According to r2SCAN meta-GGA, Ta<sub>5</sub>Ni<sub>4</sub>P<sub>4</sub> in I4/m, tetragonal has a formation energy per atom of -0.8 eV/atom.
According to r2SCAN meta-GGA, MgTa<sub>4</sub>N<sub>3</sub> in R-3m, rhombohedral has a formation energy per atom of -1.0 eV/atom.
At the r2SCAN meta-GGA level, Ba7SrPb4Ti4O24 in P-43m shows a formation energy per atom of -2.7 eV/atom.
According to PBE0, NH<sub>4</sub>NaLi<sub>2</sub>Lu<sub>3</sub>Be<sub>2</sub>F<sub>17</sub> in R3, rhombohedral has a formation energy per atom of -3.1 eV/atom.
According to r2SCAN meta-GGA, La3Ta2N6 in I4/mmm has a formation energy per atom of -1.6 eV/atom.
At the r2SCAN meta-GGA level, Ti<sub>5</sub>B<sub>6</sub> in Cmmm, orthorhombic shows a formation energy per atom of -1.0 eV/atom.
At the DFT (PBEsol) level, PaAl3 in P63/mmc shows a formation energy per atom of -0.2 eV/atom.
According to r2SCAN meta-GGA, Ta<sub>8</sub>Ni<sub>7</sub>B<sub>6</sub> in P-6, hexagonal has a formation energy per atom of -0.3 eV/atom.
According to r2SCAN meta-GGA, V<sub>16</sub>Zn<sub>5</sub>Ga<sub>3</sub>C<sub>6</sub> in P-6m2, hexagonal has a formation energy per atom of -0.3 eV/atom.
According to r2SCAN meta-GGA, Zr<sub>6</sub>BeGe<sub>2</sub> in P-62m, hexagonal has a formation energy per atom of -0.5 eV/atom.
At the r2SCAN meta-GGA level, RaNdFe<sub>2</sub>O<sub>5</sub> in P4/mmm, tetragonal shows a formation energy per atom of -2.5 eV/atom.
At the r2SCAN meta-GGA level, ThMg<sub>2</sub>Si<sub>2</sub> in P4/mmm, tetragonal shows a formation energy per atom of -0.5 eV/atom.
At the r2SCAN meta-GGA level, MnSc<sub>3</sub>N<sub>4</sub> in Pm-3m, cubic shows a formation energy per atom of -1.7 eV/atom.
At the r2SCAN meta-GGA level, NiCuAl3 in P2/m shows a formation energy per atom of -0.5 eV/atom.
At the r2SCAN meta-GGA level, Ta<sub>2</sub>Ni<sub>3</sub>Be in P6<sub>3</sub>/mmc, hexagonal shows a formation energy per atom of -0.3 eV/atom.
According to r2SCAN meta-GGA, TiRh<sub>4</sub>Al in P4/mmm, tetragonal has a formation energy per atom of -0.8 eV/atom.
According to r2SCAN meta-GGA, MnFe<sub>5</sub>Rh<sub>2</sub> in Pn-3m, cubic has a formation energy per atom of -0.1 eV/atom.
At the r2SCAN meta-GGA level, PbMg2O4 in Imma shows a formation energy per atom of -2.1 eV/atom.
At the r2SCAN meta-GGA level, Hf<sub>3</sub>Ti<sub>3</sub>BeGe<sub>2</sub> in P-62m, hexagonal shows a formation energy per atom of -0.5 eV/atom.
According to r2SCAN meta-GGA, CaBe2Ge2-type YIr<sub>2</sub>Si<sub>2</sub> has a formation energy per atom of -1.1 eV/atom.
At the r2SCAN meta-GGA level, Ta<sub>6</sub>C<sub>2</sub>N in P312, trigonal shows a formation energy per atom of -0.8 eV/atom.
At the r2SCAN meta-GGA level, tetragonal SiS2 in I-42d shows a formation energy per atom of -0.7 eV/atom. When SiS2 (Ibam) is measured, the formation enthalpy is -250.6 kJ/mol (298 K).
At the r2SCAN meta-GGA level, NdMg<sub>2</sub>Pt in Cmcm, orthorhombic shows a formation energy per atom of -0.7 eV/atom.
According to r2SCAN meta-GGA, Ti<sub>2</sub>WCo in P4/mmm, tetragonal has a formation energy per atom of -0.2 eV/atom.
According to r2SCAN meta-GGA, LaCuBeSi2S7 in P31 has a formation energy per atom of -1.1 eV/atom.
At the r2SCAN meta-GGA level, B2 YAl shows a formation energy per atom of -0.4 eV/atom.
At the r2SCAN meta-GGA level, PbSb2O6 in P-31m shows a formation energy per atom of -1.6 eV/atom.
At the r2SCAN meta-GGA level, HfRuRh<sub>2</sub>In<sub>2</sub> in P4mm, tetragonal shows a formation energy per atom of -0.6 eV/atom.
At the r2SCAN meta-GGA level, Zn<sub>2</sub>Mn<sub>3</sub>Cr<sub>4</sub>SbSe<sub>3</sub>S<sub>5</sub> in P31m, trigonal shows a formation energy per atom of -0.7 eV/atom.
At the r2SCAN meta-GGA level, MgPd<sub>2</sub> in I4/mmm, tetragonal shows a formation energy per atom of -0.5 eV/atom.
At the r2SCAN meta-GGA level, MgZnIn<sub>2</sub>N<sub>2</sub>S<sub>2</sub> in Pca2<sub>1</sub>, orthorhombic shows a formation energy per atom of -0.7 eV/atom.
According to DFT (PBEsol), Ho<sub>3</sub>Pt<sub>2</sub>Al<sub>4</sub> in P-6, hexagonal has a formation energy per atom of -0.9 eV/atom.